{"compound": "51R-carborundum", "space_group": "No. 160", "method": "r2SCAN meta-GGA", "max. EO coefficient r_ij [pm/V]": 0.31, "maximum electro-optic figure of merit n³r [pm/V]": 5.27, "highest n³r normalized by the relative permittivity in the field direction [pm/V]": 0.53}
{"compound": "Mn2MgTe4", "space_group": "No. 227", "method": "r2SCAN+rVV10", "one-dimensional rms displacement of Mg atoms at 298 K [Å]": 0.129, "one-dimensional rms displacement of Mn atoms at 298 K [Å]": 0.123, "one-dimensional rms displacement of Te atoms at 298 K [Å]": 0.123}
{"compound": "AlFeCuO4", "space_group": "No. 4", "method": "r2SCAN+U and HSE06", "elastic constant C46 [GPa]": 3.6}
{"compound": "NiCu2Ba2F12", "space_group": "No. 2", "method": "r2SCAN+U and HSE06", "highest polar longitudinal optical phonon frequency [1/cm]": 574}
{"compound": "Zn3Mg2SeS4", "space_group": "No. 119", "system": "at 600 kelvin", "method": "r2SCAN meta-GGA", "lattice contribution to the thermal conductivity parallel to a [W m⁻¹ K⁻¹]": 6.8, "lattice thermal conductivity along [010] [W m⁻¹ K⁻¹]": 6.8, "κ_L,c [W m⁻¹ K⁻¹]": 3.9}
{"compound": "Ir2NbYSb2", "space_group": "No. 31", "method": "r2SCAN meta-GGA", "elastic constant C44 [GPa]": 63.9, "elastic constant C55 [GPa]": 69.3, "elastic constant C66 [GPa]": 65.1}
{"compound": "SnLa2O2S3", "space_group": "No. 62", "method": "r2SCAN meta-GGA", "upper limit of the phonon spectrum [1/cm]": 519, "mean phonon frequency [1/cm]": 223, "Debye temp. (from avg. phonon frequency) [K]": 428, "largest phonon DOS gap [1/cm]": 48, "zero-point energy (ZPE) [meV/atom]": 41.5, "specific heat at constant volume at 298 K [kJ/(kg K)]": 0.338}
{"compound": "PdFeHf2Sb2", "space_group": "No. 122", "method": "r2SCAN meta-GGA", "elastic constant C11 [GPa]": 237, "elastic constant C12 [GPa]": 101, "elastic constant C13 [GPa]": 94.9, "elastic constant C33 [GPa]": 249, "elastic constant C44 [GPa]": 72.9, "elastic constant C66 [GPa]": 69.7}
{"compound": "tetragonal yttrium digermanate", "method": "r2SCAN meta-GGA", "mean coefficient of linear thermal expansion at 100 K [×10⁻⁶ K⁻¹]": 1.2, "mean coefficient of linear thermal expansion at 200 K [×10⁻⁶ K⁻¹]": 3.0, "mean coefficient of linear thermal expansion at room temperature [×10⁻⁶ K⁻¹]": 4.1, "mean coefficient of linear thermal expansion at 400 K [×10⁻⁶ K⁻¹]": 4.7, "mean coefficient of linear thermal expansion at 500 K [×10⁻⁶ K⁻¹]": 5.1, "mean coefficient of linear thermal expansion at 700 K [×10⁻⁶ K⁻¹]": 5.5}
{"compound": "AlAg2BO4", "space_group": "No. 82", "system": "holes", "method": "HSE06 with spin–orbit coupling", "remark": "The holes are so heavy that they may hop rather than move in bands, which the calculation assumes", "S at carrier concentration 1e+18 cm⁻³ and T = 900 K [uV/K]": 891, "S at carrier concentration 1e+19 cm⁻³ and T = 900 K [uV/K]": 693, "S at carrier concentration 1e+20 cm⁻³ and T = 900 K [uV/K]": 494, "S at carrier concentration 1e+21 cm⁻³ and T = 900 K [uV/K]": 295}
{"compound": "Ga3CuAs2Te2", "space_group": "No. 115", "method": "r2SCAN meta-GGA", "orientationally averaged static dielectric constant ε(0)": 14.0, "mean energy ⟨ħω⟩ of the polar phonon modes [meV]": 30, "mean phonon energy [meV]": 20}
{"compound": "olivine lithium tetrabromozincate", "method": "r2SCAN meta-GGA", "phonon free energy F_ph(50 K) [meV/atom]": 24, "phonon free energy F_ph(100 K) [meV/atom]": 18, "phonon free energy F_ph(200 K) [meV/atom]": -8, "phonon free energy F_ph(298 K) [meV/atom]": -45, "phonon free energy F_ph(600 K) [meV/atom]": -201, "phonon free energy F_ph(1000 K) [meV/atom]": -468}
{"compound": "zeta′-SnAu5", "method": "r2SCAN meta-GGA", "temperature coefficient of resistance (TCR) at room temperature [% per K]": 0.34, "ρ(77 K) [uOhm cm]": 3.8, "resistivity of a 8 nm nanowire along the most favorable of the three axes at room temperature [uOhm cm]": 26, "current-weighted electron mean free path at room temperature [nm]": 8.0, "Drude scattering time τ at room temperature [fs]": 6.8, "κ_e (Wiedemann–Franz, 300 K) [W m⁻¹ K⁻¹]": 45}
{"compound": "Ga2CaP2", "space_group": "No. 194", "method": "r2SCAN meta-GGA", "Fröhlich polaron constant α of conduction electrons": 0.434, "binding energy of the electron polaron [meV]": 18, "electron polaron mass [m_0]": 0.37, "hole Fröhlich coupling constant": 0.278, "polaron binding energy E_p (holes) [meV]": 12, "effective mass of the hole polaron [m_0]": 0.19}
{"compound": "V2O5 (divanadium pentoxide)", "space_group": "No. 9", "system": "electrons", "method": "HSE06 with spin–orbit coupling", "S at carrier concentration 1e+18 cm⁻³ and T = 300 K [uV/K]": -552, "S at carrier concentration 1e+19 cm⁻³ and T = 300 K [uV/K]": -355, "S at carrier concentration 1e+20 cm⁻³ and T = 300 K [uV/K]": -170, "S at carrier concentration 1e+21 cm⁻³ and T = 300 K [uV/K]": -55}
{"compound": "SrGe7P12", "space_group": "R-3", "method": "r2SCAN meta-GGA", "rms thermal displacement of Sr atoms parallel to c at 298 K [Å]": 0.144, "r.m.s. amplitude of thermal vibration of Sr transverse to the c-axis at T = 298 K [Å]": 0.412, "rms thermal displacement of Ge atoms parallel to c at 298 K [Å]": 0.094, "r.m.s. amplitude of thermal vibration of Ge transverse to the c-axis at T = 298 K [Å]": 0.084, "rms thermal displacement of P atoms parallel to c at 298 K [Å]": 0.095, "r.m.s. amplitude of thermal vibration of P transverse to the c-axis at T = 298 K [Å]": 0.089}